When a full inhibitor layer of acetylacetone (enol) (bound by Hacac → C5H7O2* + ½ H2) on clean (110) facet of W (1.48 nm² supercell, coverage of 2.7 molecules/nm²) is calculated with r²SCAN+rVV10 (remark: this form may be reached only by further steps), the ⟨d(C–W)⟩ for bonds to the surface is 2.34 Å, the ⟨d(O–W)⟩ for bonds to the surface is 2.16 Å, the mean fragment charge (Bader) for the largest adsorbed piece of a molecule is -1.91 e and the μ_cell(inhibited) − μ_cell(uninhibited), positive for the positive end outward is 1.28 e Å.